{"compound": "InS", "space_group": "P63/mmc", "system": "sheet, 2 layers", "method": "DFT-LDA", "electron affinity [eV]": 4.92}
{"compound": "trigonal Al4As2PSb", "space_group": "P3m1, No. 156", "system": "(11-20) slab, film 8.2 angstroms in thickness", "method": "GGA-PBE", "electron affinity [eV]": 3.82}
{"compound": "berndtite (S2Sn)", "space_group": "P-3m1, No. 164", "system": "atomically thin sheet, 4 layers thick", "method": "r²SCAN+rVV10", "electron affinity [eV]": 5.23, "measured": "S2Sn (P-3m1): electron affinity = 4.16 eV (single crystal, 300 K, slight surface contamination, possible band bending, XPS and IPES)"}
{"compound": "ilmenite O3SnZn", "system": "(0001) slab, film 9.5 angstroms in thickness", "method": "PBE0@PBE", "electron affinity [eV]": 4.29}
{"compound": "monoclinic BRbSe3", "space_group": "P2_1/c, No. 14", "system": "(010) slab, film 6.1 angstroms in thickness", "method": "MS2", "electron affinity [eV]": 1.63}
{"compound": "trigonal lanthanum yttrium oxide (LaYO3)", "space_group": "P-3m1, No. 164", "system": "(11-20) slab, film 7.6 angstroms in thickness", "method": "GGA-PBEsol", "electron affinity [eV]": 1.38}
{"compound": "trigonal Ga2SeTe", "space_group": "P-3m1, No. 164", "system": "atomically thin sheet, layer number N = 1", "method": "r²SCAN+D3(BJ)", "remark": "doubtful", "electron affinity [eV]": 3.62}
{"compound": "sodium chloride (NaCl)", "system": "(110) slab, film 5.9 angstroms in thickness", "method": "r²SCAN+D3(BJ)", "electron affinity [eV]": 1.49, "measured": "NaCl (Fm-3m): electron affinity = 0.5 eV"}
{"compound": "tetragonal γ-AlLiO2", "system": "(001) slab, film 14.1 angstroms in thickness", "method": "RPBE", "electron affinity [eV]": 2.16}
{"compound": "wurtzite SZn", "space_group": "P6_3mc, No. 186", "system": "(11-20) slab, film 9.5 angstroms in thickness", "method": "DFT-LDA", "electron affinity [eV]": 3.85, "measured": "SZn (zincblende, F-43m): electron affinity = 3.9 eV"}
{"compound": "hexagonal sodium tin phosphide (NaSnP)", "space_group": "P6_3mc, No. 186", "system": "(11-20) slab, film 5.8 angstroms in thickness", "method": "HSE06@PBE", "electron affinity [eV]": 3.11}
{"compound": "rhombohedral Sb2SnTe4", "space_group": "R-3m, No. 166", "system": "atomically thin sheet, 2 layers thick", "method": "HSE", "electron affinity [eV]": 4.41}
{"compound": "orthorhombic AsPTa2", "space_group": "Imm2, No. 44", "system": "(010) slab, film 3.4 angstroms in thickness", "method": "r²SCAN", "electron affinity [eV]": 4.81}
{"compound": "orthorhombic cadmium arsenide (CdAs)", "space_group": "Pbca, No. 61", "system": "(010) slab, film 11.7 angstroms in thickness", "method": "GGA-PBEsol", "electron affinity [eV]": 4.20}
{"compound": "Cs2GeCl6", "system": "(111) film, about 11 Å thick, with Li for the outermost Cs", "method": "DFT-LDA", "electron affinity [eV]": 6.09}
{"compound": "O2Ti(B)", "space_group": "C2/m, No. 12", "system": "(100) slab, film 5.8 angstroms in thickness", "method": "GGA-PBEsol", "remark": "doubtful: a label or description may not fit the structure that was computed", "electron affinity [eV]": 4.25, "measured": "TiO2 (rutile, P42/mnm): electron affinity = 4 eV"}